We ran ωB97M-V//r2SCAN+rVV10 on the reaction LaH3* → La vacancy + LaH3(g) at a top La atom (originally bonded to 9 F) on (0001) surface of LaF₃ (surface unit cell of 1.33 nm²) (remark: not checked against measurements) and found that its desorption energy of the etching product is 6.88 eV.
When La on the Hf sublattice at the 180° domain boundary on (010) in polar orthorhombic HfO₂ (Pca2_1, No. 29) (with the tetragonal pattern kept and the polar layers in register, at -1% biaxial strain across the polar axis, charge -1, defect at (0, 0, 0) of the non-polar parent's cell, one defect per 53 Å² of wall, wall moving with oxygen staying in its cation tetrahedron) is calculated with r2SCAN+rVV10 (remark: not checked against measurements), the energy barrier for moving the defect-free domain wall over the same wall area is 0.213 eV.
We ran a mean-field microkinetic model on rev-vdW-DF2 (worse than guessing on published processes) on Ir thermal ALD process IrH(PF₃)₄/O₂/CH₃OH on Ir(111) (doses: 10 Pa for 2 s then 100 Pa for 10 s then 100 Pa for 10 s, with 5 s purges) (remark: this model missed its lab check; etching; that may be false, as this functional puts deposition too far uphill; the outcome rests on a by-product's vapour pressure, which is very unsure; etching may be this functional's error) and found that its net Ir loading per cycle at T = 400 °C is -6.9 atoms/nm².
We ran r2SCAN+rVV10 on lone platinum atom on a free-standing one-layer h-BN membrane with a 21.8° pentagon/heptagon tilt grain boundary of the N-N bonded type (adsorption site on approach from below) (remark: this method missed its lab check) and found that its z (mid-plane of the sheet = 0) is -2.00 angstrom.
When the band of the scissor of SiH2 bonded to Cl and Si (one mode per cell) at the reacting site after the step SiH2Cl2(g) → SiH2Cl* + Cl* (at an adatom and the nearest rest atom (bare Si and bare Si)) on clean Si(111)-2×2 with adatoms (1.5 nm² supercell) is calculated with PBEsol (remark: not checked against measurements; the product may have lower forms), the IIR per cell (E ⊥ surface) is 11 km/mol.
We ran scalar-relativistic CCSD(T) on a free pair of neutral helium and lutetium atoms (lowest-energy electronic solution found, vs. two non-interacting atoms) (remark: not checked against measurements) and found that its interatomic potential at 0.8 Å is 51.90 eV, its interatomic potential at 0.9 Å is 34.23 eV, its interatomic potential at 1 Å is 22.97 eV, its interatomic potential at 1.1 Å is 15.46 eV, its interatomic potential at 1.2 Å is 10.37 eV and its interatomic potential at 1.3 Å is 6.925 eV.
When the process SF₂(g) + e⁻ → SF(g) + F⁺(g) + 2e⁻ is calculated with B2GP-PLYP-D3(BJ)//ωB97X-D3(BJ) (remark: not checked against measurements), the thermodynamic threshold (T = 0 K) is 21.07 eV.
When an O atom (bonded to 3 In and 1 Zn; 3.55 Å from the defect) at an O vacancy holding two H (charge +2; as one H on metal and a hydroxyl; the missing O was bonded to 3 In; nearest metals In at 2.1 Å, In at 2.1 Å, In at 2.3 Å, In at 3.4 Å and In at 3.6 Å) in amorphous ternary oxide containing indium and zinc in a mole ratio of 5 to 1 is calculated with HSE06 on r2SCAN geometries (remark: such values missed their lab check; a learned potential made the glass; includes a lasting rearrangement of the glass), the C_Q (e²qQ/h) of ¹⁷O is -0.82 MHz.
We ran HSE06 on wurtzite ZnO:In with 12.5% cation-site substitution and 6.25% of cation sites vacant for charge compensation (zero pressure, one Zn₃₉In₆O₄₈ SQS) (remark: not checked against measurements) and found that its √(C33^D/ρ) is 5.59 km/s.
When a pair made of O at the N position and a vacant Al site in wurtzite aluminum nitride in P6₃mc (charge +1, spin 3/2, about Cs symmetry, nucleus: O with 3 Al at 1.83 to 1.84 Å, part of the defect, 3.49 Å from the atom with the most spin) is calculated with PBEsol on HSE06 geometries (remark: a state with opposed spins is lower; the ground state is unsure), the a_iso(¹⁷O) is -0.67 MHz, the b(¹⁷O) in A∥ = a + 2b is -1.02 MHz, the ¹⁷O quadrupole coupling constant is 2.67 MHz and the local spin population from Voronoi analysis is 0.021 electrons.
We ran scalar-relativistic MP2 on a free pair of neutral copper and ruthenium atoms (collision treated classically, repulsive wall only, lowest state found, as a function of relative translational energy) (remark: not checked against measurements; less sure, as one determinant describes the pair poorly) and found that its elastic momentum-transfer cross section Qm at 100 eV is 3.91 Å², its elastic momentum-transfer cross section Qm at 300 eV is 2.49 Å², its elastic momentum-transfer cross section Qm at 1000 eV is 1.40 Å² and its elastic momentum-transfer cross section Qm at 3000 eV is 0.766 Å².
We ran LAK on r2SCAN geometries on an O atom (bonded to 3 In at 2.06 to 2.10 Å) in non-crystalline In–Ga–Zn oxide with [In]:[Ga]:[Zn] = 10:1:1 (no defects, quench #1) (remark: such values missed their lab check; a learned potential made the glass) and found that its C_Q (e²qQ/h) of ¹⁷O is 5.16 MHz.
When fcc Cu(210) with a flat, clean surface (primitive surface cell) is calculated with LAK + Boltzmann transport (remark: the same calculation in r2SCAN missed its lab check), the 1 - p (0 for a specular surface) is 0.514, the excess resistivity × film thickness per surface, thick-film limit, mean over current directions is 6.54 μΩ cm nm, the surface-scattering contribution to the resistivity–thickness product per surface, thick-film limit, current along [001] is 7.64 μΩ cm nm, the surface-scattering contribution to the resistivity–thickness product per surface, thick-film limit, current along [12̄0] is 5.44 μΩ cm nm, the degree of diffuse electron scattering 1 - p without relaxation (0 when purely specular) is 0.528 and the excess resistivity × film thickness per surface, thick-film limit, assuming completely diffuse surface scattering is 12.72 μΩ cm nm.
When the gas-phase dissociation Sn(OMe)3 → Sn(OMe)2 + OCH3 is calculated with ωB97M-V//ωB97X-D3(BJ) (remark: not checked against measurements), the BDE at 0 K is 1.14 eV.
When the Al_Rh + C_i defect complex in metallic rhodium in Fm3̄m (separated by 2.17 Å, 4 host atoms adjacent to both, 5 Rh around C, 108-site supercell) is calculated with PBEsol on rescaled r2SCAN geometries (remark: not checked against measurements), the Eb (positive if bound) is -0.327 eV.
We ran r2SCAN+rVV10//rev-vdW-DF2 on SiH₂OH* → SiHOH* + H* on Ru(101̄1) (remark: not checked against measurements) and found that its energy of reaction with all species adsorbed separately is -0.39 eV.
When BaGe₂Ru₂ in Fddd (r2SCAN-relaxed structure, a < b < c) is calculated with PBEsol + Boltzmann transport with a constant relaxation time (remark: the same calculation in r2SCAN missed its lab check on Hall coefficients for a constant mean free path; the mean Hall coefficient's sign depends on the scattering that is assumed; so anisotropic that a polycrystal's value can lie far from the mean), the low-field ordinary Hall constant at 295 K for a field applied along the a direction (positive if hole-like) is 11.9 ×10⁻¹⁰ m³/C, the ordinary Hall effect (OHE) coefficient in a weak b-axis magnetic field at 295 K (negative for electrons) is -7.72 ×10⁻¹⁰ m³/C, the RH (ordinary, B → 0, B ∥ c, T = 295 K, negative if electron-like) is -23.6 ×10⁻¹⁰ m³/C and the ordinary ⟨RH⟩ (295 K, B → 0, orientation average) is -6.50 ×10⁻¹⁰ m³/C.
When a pair made of a B-on-N antisite and interstitial H in h-boron nitride (experimental lattice parameters, charge state +1, Cs symmetry) is calculated with HSE06, the average distance between the defect H and its 2 neighbouring B atoms in a supercell of 96 lattice sites sampled at a single k-point is 1.281 angstrom.
When gaseous CrBr3⁺ (triplet, cation of: chromium tribromide) is calculated with r2SCAN-D4//ωB97X-D3(BJ) (remark: a ground state's spin is unsure), the electronic energy of the S = 2 state relative to the S = 1 state is 0.73 eV.
When the reaction SnCl* + F* + HCl(g) → SnCl2* + HF(g) at a top Sn atom (originally bonded to 5 O and 1 F) on fluorinated rutile SnO₂(110) (9.3 F/nm²) (surface unit cell of 1.29 nm²) is calculated with RPBE//r2SCAN+rVV10 (remark: not checked against measurements; a state may be metastable; sensitive to the slab's thickness), the ΔE of ligand uptake is 1.98 eV.
When a Ga atom (bonded to 4 O at 1.81 to 1.91 Å) in InGaZnO₄ in the amorphous phase (no defects, quench #4) is calculated with r2SCAN with semicore states (remark: such values missed their lab check; a learned potential made the glass), the ⁷¹Ga C_Q is -13.4 MHz.
We ran r2SCAN+rVV10 on Y-doped layered hexagonal AlN (16.7% of cation sites, layers held flat) (epitaxial constraint: wurtzite-phase (0001), biaxial strain +2%, single quasirandom configuration, Al₄₀Y₈N₄₈) (remark: not checked against measurements) and found that its energy referenced to the wurtzite film is 277.3 meV per formula unit.
When ruthenium aluminide in Pm3̄m (shear plane (110), shear direction [11̄1], remaining stresses zero) is calculated with r2SCAN, the strain normal to the shear plane at 1.4% shear strain is 0.0 %, the strain normal to the shear plane at 3.5% shear strain is 0.1 %, the strain normal to the shear plane at 7% shear strain is 0.3 %, the strain normal to the shear plane at 10.5% shear strain is 0.7 %, the strain normal to the shear plane at 14% shear strain is 1.3 % and the strain normal to the shear plane at 17.5% shear strain is 2.0 %.
We ran r2SCAN on an O vacancy holding one H (charge 0; with one electron trapped on metals) in non-crystalline In–Ga–Zn oxide with [In]:[Ga]:[Zn] = 1:3:6 (remark: not checked against measurements; a learned potential made the glass; such forms are almost never the stable ones; some sites may ionize in a larger cell) and found that its average overall EPR linewidth (standard deviation) from In, Ga and H hyperfine interactions for 14 sites is 55.0 mT, its rms width of the whole ESR spectrum from In, Ga and H hyperfine splittings (smallest of 14 sites) is 3.5 mT, its standard deviation σ of the entire electron paramagnetic resonance spectrum due to indium, gallium and hydrogen hyperfine splittings, largest of 14 sites is 104.7 mT and its standard deviation (1σ) across 14 sites of the overall rms ESR linewidth from In, Ga and H hyperfine coupling is 36.8 mT.